Computed values

We ran RPBE + Boltzmann transport on Pt₅AgSi (P4/mmm) (remark: the same calculation in r2SCAN missed its lab check) and found that its electron mean free path in the a direction at 295 K, as the ρλ product over the electron-phonon resistivity is 6.09 nm, its λc at 295 K, electron mean free path from (ρλ)_c/ρph,c is 4.86 nm, its electron mean free path along [100], weighted by contribution to the current, at 295 K is 7.95 nm and its current-weighted electron MFP along c at 295 K is 5.70 nm.
When a surface Ni atom (bonded to 6 Al and 3 Ni, and to P of the adsorbate; 0.2 Å below the adsorbate-free surface's top heavy atom; one of 2 alike) beside reacted PCl3 (split into P (on Al and Ni) and 3 × Cl (on Al and Ni)) on clean NiAl(110) (coverage = 1.08/nm2) is calculated with r2SCAN ΔSCF on r2SCAN+rVV10 geometries (remark: its lab check passed, but had no case like this; other products may be lower), the binding energy of the Ni 2p3/2 photoemission line (zero at the Fermi level, calibrated using one measured line) is 852.83 eV, the XPS chemical shift of Ni 2p3/2 from the substrate component is -0.05 eV, the Ni 2p3/2 XPS shift due to initial-state effects, measured from the substrate's own peak is -0.09 eV and the Ni 2p3/2 core-level shift from the substrate line (final-state part only) is 0.04 eV.
We ran ωB97M-V/SMD//B3LYP-D4 on the aqueous cleavage of the P-O bond of PO(OH)2-OPO(OH)2 (a cluster model of phosphosilicate glass) by water (3 further explicit waters, in pure water, an alternative to the lowest path found, dissociative path) (remark: this method missed its lab check; rough, as a constrained structure stands in for a saddle) and found that its maximum Gibbs energy rise from the reactants or any minimum to a later transition state at 25 °C is 128.2 kJ/mol.
When the etch step (*O)SiF3 + CF4(g) → *OCF3 + SiF4(g) (CF4 breaking the last Si-O back bond; once the site has reacted with 2 HF) on noncrystalline SiO₂ surface with 4.1 OH per 100 Å² (Si center with bond distances of 1.56, 1.57 and 1.57 Å to F and 1.60 Å to O before reaction, 1.60 Å bond cleaved, 1.45 nm² simulation cell) is calculated with r2SCAN+rVV10 (remark: one patch of a glass that a learned potential made; one site of one small amorphous model; the surface is metastable, as it has a lower form), the calculated electronic band gap of the thin slab prior to the step, with surface states included is 6.43 eV, the calculated band gap of the thin slab at the transition state, including surface states is 2.26 eV and the calculated thin-slab E_gap incl. surface states after reaction and desorption of any volatile product is 6.45 eV.